Within r²SCAN, Cr4ZnGa (space group P4/nmm) (remark: not the ground state; doubtful: the cells may be in different spin or electronic states, so their differences needn't come from the stated change) is found to have a stiffness matrix element C33 of 202.8 GPa and a stiffness matrix element C44 of 117.9 GPa. Within GGA-PBEsol, MoFeGa (space group No. 107) (remark: doubtful) is found to have a compression modulus of 226 GPa. CoAu$_2$Ga$_2$ (space group No. 156) was studied in HSEsol (remark: doubtful), where its V/N equals 16.8 A^3/atom. Within r²SCAN, SnGeSe$_2$ (space group No. 123) is found to have a total-energy difference E − E(ordered R$\bar{3}$m) of 25.93 meV atom⁻¹. CuAl$_2$PSe$_2$ (space group No. 119) (on the lattice of CuAl2PTe2) was studied in HSE12, where its computed band gap equals 2.02 eV. Within r²SCAN, Al$_3$Ga$_3$S$_6$TeSe$_2$ (space group No. 8) (+3% biaxial strain in the (001) plane, other dimensions held) is found to have a harmonic mean of the directional hole effective masses of 0.855 m_0, a strain energy per atom of 11.82 meV atom⁻¹ and an average in-plane stress (tensile positive) of 2.602 GPa. Within PBEsol+SOC, VSi$_4$C$_5$ (space group No. 160) is found to have a mean density of states in a window of roughly ±0.2 eV centred on E$_F$ of 0.236 states/eV per atom, a maximum local spin moment of 0.366 Bohr magnetons and a largest orbital moment magnitude on any atom of 0.005 Bohr magnetons. Nb6MnMg (space group Pm-3) (-2.4% uniaxial strain along [111]) was studied in HSE, where its mean density of states in a window of roughly ±0.2 eV centred on E$_F$ equals 0.520 states/eV per atom, its strain energy per atom equals -3.786 meV atom⁻¹ and its σ (uniaxial, tension positive) equals 3.502 GPa.